crystal & case & method & lowest Wiberg bond order from Hf to Cl & highest Wiberg bond order from Hf to Cl & lowest Wiberg bond order from Hf to hydroxide & highest Wiberg bond order from Hf to hydroxide & Wiberg bond order from Hf to water \\
\hline
[HfCl$_3$(OH)$_2$(H$_2$O)]⁻(aq) & octahedral, singlet & ωB97M-V/SMD//B3LYP-D4 with no outer waters & 0.61 & 0.67 & 0.85 & 0.94 & 0.30 \\